r2SCAN+rVV10 gives the Au (100)/orthorhombic CsPbBr3 (010) interface a smallest cross-interface atomic separation of 2.87 Å and an interface dipole Δ of 0.0919 eV.

r2SCAN+rVV10 predicts that the MoSi2 (101)/B6O (10-11) interface has a smallest cross-interface atomic separation of 2.06 Å and an interface dipole Δ of -0.558 eV.

r2SCAN+rVV10 gives the FeCo (110)/SiC2N4 (110) interface a smallest cross-interface atomic separation of 2.02 Å and an interface dipole Δ of 0.510 eV.

r2SCAN+rVV10 gives the YPt3 (100)/LiI (100) interface, coincidence cell 2 a smallest cross-interface atomic separation of 2.68 Å and an interface dipole Δ of 1.81 eV.

r2SCAN+rVV10 predicts that the Cu (100)/SrO (100) interface has a smallest cross-interface atomic separation of 2.25 Å and an interface dipole Δ of 2.95 eV.

r2SCAN+rVV10 gives Pnnm CrB4(100) on P63mc AlN(10-10) a smallest cross-interface atomic separation of 1.56 Å and an interface dipole Δ of 0.534 eV.

r2SCAN+rVV10 predicts that the Ti2GaN (0001)/Ag2SO4 (001) interface has a smallest cross-interface atomic separation of 2.21 Å and an interface dipole Δ of 0.841 eV.

r2SCAN+rVV10 predicts that the FeSn2 (110)/PbSb2O6 (11-20) interface has a smallest cross-interface atomic separation of 1.95 Å and an interface dipole Δ of -0.676 eV.

r2SCAN+rVV10 predicts that the TiIr3 (110)/CaZrO3 (100) interface has a smallest cross-interface atomic separation of 1.84 Å and an interface dipole Δ of 0.374 eV.

r2SCAN+rVV10 gives P63/mmc Pt2B(0001) on Fm-3m CaS(100) a smallest cross-interface atomic separation of 2.42 Å and an interface dipole Δ of 2.63 eV.

r2SCAN+rVV10 predicts that the TiTe2 (0001)/CaMg2Bi2 (0001) interface has a smallest cross-interface atomic separation of 2.88 Å and an interface dipole Δ of 0.885 eV.

r2SCAN+rVV10 predicts that the ZrTe (10-10)/NaCl (100) interface, coincidence cell 2 has a smallest cross-interface atomic separation of 3.22 Å and an interface dipole Δ of 0.268 eV.

r2SCAN+rVV10 gives the Co2FeAl (100)/BaSnO3 (100) interface a smallest cross-interface atomic separation of 1.97 Å and an interface dipole Δ of 0.201 eV.

r2SCAN+rVV10 predicts that Pm-3m FeCo(110) on P31c Si3N4(10-10) has a smallest cross-interface atomic separation of 1.95 Å and an interface dipole Δ of 0.322 eV.

r2SCAN+rVV10 gives the PrMg (100)/As2Te3 (100) interface a smallest cross-interface atomic separation of 2.66 Å and an interface dipole Δ of -2.11 eV.

r2SCAN+rVV10 predicts that the CaF2 (110)/InPO4 (001) interface has a smallest cross-interface atomic separation of 2.07 Å and an interface dipole Δ of -1.64 eV.

r2SCAN+rVV10 gives the AlAs (100)/GaAs (100) interface, coincidence cell 2 a smallest cross-interface atomic separation of 2.44 Å and an interface dipole Δ of 0.0666 eV.

r2SCAN+rVV10 gives the ScSb (100)/Ba4Sb2O (001) interface a smallest cross-interface atomic separation of 3.16 Å and an interface dipole Δ of 1.31 eV.

r2SCAN+rVV10 predicts that the NbGa3 (112)/hexagonal GaN (11-20) interface has a smallest cross-interface atomic separation of 2.03 Å and an interface dipole Δ of -0.111 eV.

r2SCAN+rVV10 predicts that Im-3m Na(110) on Fm-3m Ar(110) has a smallest cross-interface atomic separation of 4.06 Å and an interface dipole Δ of 0.201 eV.

r2SCAN+rVV10 gives the body-centered cubic W (110)/Ca2Al2O5 (010) interface a smallest cross-interface atomic separation of 1.92 Å and an interface dipole Δ of 1.66 eV.

r2SCAN+rVV10 gives the K (100)/NaF (100) interface a smallest cross-interface atomic separation of 3.27 Å and an interface dipole Δ of 1.00 eV.

r2SCAN+rVV10 predicts that Fd-3m Ti2C(100) on Fm-3m MgO(100) has a smallest cross-interface atomic separation of 2.14 Å and an interface dipole Δ of 2.54 eV.

r2SCAN+rVV10 predicts that the Cr (111)/hexagonal CdSe (10-10) interface has a smallest cross-interface atomic separation of 2.42 Å and an interface dipole Δ of -1.19 eV.

r2SCAN+rVV10 gives the monoclinic MoTe2 (001)/Cs2ZrCl6 (111) interface a smallest cross-interface atomic separation of 3.75 Å and an interface dipole Δ of 0.215 eV.

r2SCAN+rVV10 gives the Ti3AlC2 (0001)/SrS (100) interface a smallest cross-interface atomic separation of 2.56 Å and an interface dipole Δ of 2.87 eV.

r2SCAN+rVV10 gives the ScRh3 (100)/CaS (100) interface a smallest cross-interface atomic separation of 2.59 Å and an interface dipole Δ of 2.69 eV.

r2SCAN+rVV10 gives Fm-3m TiC(100) on Fm-3m Li3Sb(100) a smallest cross-interface atomic separation of 2.05 Å and an interface dipole Δ of 1.83 eV.

r2SCAN+rVV10 gives the PrH2 (111)/CaS (100) interface a smallest cross-interface atomic separation of 2.32 Å and an interface dipole Δ of 0.679 eV.

r2SCAN+rVV10 predicts that the PrMg2 (111)/AlGaN2 (010) [wurtzite (10-10)] interface has a smallest cross-interface atomic separation of 2.65 Å and an interface dipole Δ of -0.716 eV.

r2SCAN+rVV10 predicts that P42/mnm IrO2(110) on Fm-3m Li2Te(110) has a smallest cross-interface atomic separation of 1.91 Å and an interface dipole Δ of 1.03 eV.

r2SCAN+rVV10 predicts that P-6m2 WN(10-10) on Fm-3m CaTe(100) has a smallest cross-interface atomic separation of 2.74 Å and an interface dipole Δ of 0.692 eV.